a collision-limit estimate on ωB97M-V//PBE0-D3(BJ) with Lindemann falloff predicts that the gas-phase reaction MoOF3 → MoOF2 + F (remark: not checked against measurements) has a log10(k_max / s⁻¹) at 300 °C in 100 Pa N2, with k_max an upper bound on the rate constant of -24.5.